First-principles data

- Y2PtAu3 (space group Pmm2): r2SCAN nearest-neighbour Au–Au distance 2.66 Å, NN Pt–Au separation 2.68 Å, NN Y–Pt separation 2.94 Å, NN Y–Au separation 3.02 Å
- AlCo₄S₈ (space group #216): r2SCAN theoretical band gap in the semiconducting spin channel 1.09 eV